DFT results

TiTa2N3 in P63/mmc | r2SCAN | shear modulus of elasticity: 210 GPa | elastic modulus (E): 520 GPa
SrScHf₂N₄ in C2/m, #12 | r2SCAN | theoretical density: 8.78 g/cc | ΔE vs. competing phases: 88 meV per atom | atomisation energy per atom: 6.49 eV atom⁻¹ | density of states at the Fermi energy: 0.18 per eV per atom
BeHgSi2As4 in I-4 | HSE06 with spin-orbit coupling | ΔE_g (smallest vertical gap minus band gap, HSE06 with SOC): 0.17 eV | HSE06 band gap reduction due to spin-orbit coupling: 0.13 eV
Cu₃In₂ in P-3m1, #164 | r2SCAN | shear modulus of elasticity: 32 GPa | elastic modulus (E): 88 GPa
RhTiVO₆ in P4₂nm, #102 | r2SCAN+U | formation enthalpy: -2.25 eV atom⁻¹
Ti7Nb2N9 in R-3m | r2SCAN | total magnetic moment per atom: 0.00 Bohr magnetons per atom
GaAl₅O₉ in C2/m, #12, interstitial Cl atom | r2SCAN, against HSE06's band edges | position of the defect's donor level below E_CBM: 3.16 eV | deepest defect level measured from the nearest band edge: 2.82 eV | acceptor ionization energy ΔE_A from the valence band edge: 2.82 eV
CuZnVO₄ in Imma, #74 | r2SCAN+U | compression modulus: 173 GPa
Sc₃HfCu₈ in P4/mmm, #123, temperature: 1000, phases: crystal | r2SCAN | V_cryst (AIMD, 1000 K): 15.50 Å^3/atom
Li2Mg2Hg3Al2S9 in P1, (100) surface | r2SCAN+rVV10 | surface energy: 0.64 J/m^2
Ba₄Ga₈Ge₁₅ in I-42m, #121 | r2SCAN | total magnetic moment per atom: 0.00 Bohr magnetons per atom
SiO2 in I41/amd | r2SCAN | total magnetic moment per atom: 0.00 Bohr magnetons per atom
ScAlO₃ perovskite | r2SCAN+rVV10 | formation enthalpy: -3.64 eV atom⁻¹
CrSiTeO₈ in C222₁, #20 | r2SCAN+rVV10 | total magnetic moment per atom: 0.00 Bohr magnetons per atom
In₃Se₄ in P-3m1, #164 | r2SCAN+rVV10 | total magnetic moment per atom: 0.00 Bohr magnetons per atom
KSrTiTaN4 in P4/nmm | r2SCAN | theoretical density: 5.45 g/cc | ΔE vs. competing phases: 49 meV per atom | atomisation energy per atom: 5.62 eV atom⁻¹